DFT results

r2SCAN meta-GGA predicts that yttrium substituting for hafnium neighboring an oxygen monovacancy in m-hafnium dioxide has a binding energy (positive if they attract) (Y_Hf(-1) + v_O(+2) → Y_Hf–v_O(+1)) of 0.76 eV, a binding energy (positive if they attract) (Y_Hf(-1) + v_O(+1) → Y_Hf–v_O(0)) of 0.54 eV, a binding energy (positive if they attract) (Y_Hf(-1) + v_O(0) → Y_Hf–v_O(-1)) of 0.06 eV and a binding energy (positive if they attract) (Y_Hf(-1) + v_O(-1) → Y_Hf–v_O(-2)) of -0.19 eV.